Calculated properties

rMS-RPBEl predicts that Mg3RuRh2Sn3(10-10) in P-62m (19.5 Å slab) has an electronic density of states near the Fermi level (within about 0.2 eV) of 0.499 states/eV per atom.
HSE12 gives Ni2Se3 in R-3c an electronic density of states near the Fermi level (within about 0.4 eV) of 0.392 states/eV per atom.
LDA gives D019 Ti3Al(10-10) (14.8 Å slab) (remark: doubtful: it includes the strain energy of another functional's geometry) an E_surf of 2.3 J m-2.
HSE06 gives Zr3SnO8 in Immm a calculated band gap Eg of 4.3 eV.
r2SCAN predicts that Ti2TaZn(110) in P4/mmm (9.1 Å slab) has a calculated band gap Eg of 0.0 eV.
BEEF-vdW gives an iodine-for-sulfur substitution (site 1 of 3) in Hf5S3Se7 in P3m1 (1 out of 9) (remark: doubtful) a net spin magnetization integrated over the cell of 0.471 μ_B and a largest on-site spin moment of 0.090 μ_B.
LDA predicts that the (001) surface of Au2Cu in I4/mmm (22.9 Å film) has an electron work function of 5.4 eV.
LDA predicts that Hf3ZrO8 in Pm (remark: doubtful: it includes the strain energy of another functional's geometry) has a HfO2–ZrO2 mixing energy (Pnma endmembers as reference) of 0.948 meV/atom.
N12 gives a neutral Ta vacancy (site 1 of 2) in ZrTa3C4 in Pmmm (32-atom cell) (remark: doubtful) an electronic density of states near the Fermi level (within about 0.4 eV) of 0.265 states/eV per atom.
MACE-MPA-0 (machine-learned potential) gives double perovskite Ca2AlNbO6(010) (10.8 Å slab) an E_surf of 1.2 J m-2.
PBEsol predicts that IrIn2BiO8(010) in Cmmm (3.5 Å slab) (remark: not the ground state) has a largest on-site spin moment of 0.731 μ_B.
r2SCAN+rVV10 gives neutral fluorine in an interstitial position in double perovskite Ca2FeOsO6 (pure-element reservoirs, 40-atom supercell) (remark: doubtful: the cells may be in different spin or electronic states, so their differences needn't come from the stated change) a formation energy E_f of -1.3 eV.
PBEsol gives a lutetium-for-barium substitution (10-fold site) in BaIrO3 in C2/c (1 out of 6) an electronic density of states near the Fermi level (within about 0.4 eV) of 0.566 states/eV per atom.
HSE06 gives N substituting for C in Zr4RuAlC2 in P-6m2 (1 in 8) (remark: doubtful: the cells may differ in a second way, such as a distortion that only some of them made, so their differences needn't come from the stated change) a ΔE_sub of -1.9 eV.
revTPSS predicts that Te substituting for Br in CsBrF6 in R-3m (1 in 4) has a calculated maximum gap around the Fermi energy of 1.937 eV and a calculated energy separation between the highest filled and lowest empty states of 0.580 eV.
PET-OMat-S (machine-learned potential) gives ZrTiTaGe2 in Cmmm a G_VRH of 87.26 GPa, a Young's modulus E in the Hill approximation of 218.2 GPa, a maximum phonon frequency at Γ (simulation cell) of 300.5 cm^-1, a Ti2TaGe2–Zr2TaGe2 mixing energy (P4/mbm endmembers as reference) of 18.76 meV/atom, a polycrystalline Poisson's ratio ν (Hill average) of 0.250 and a speed of sound (longitudinal, polycrystalline) of 5.441 km s⁻¹.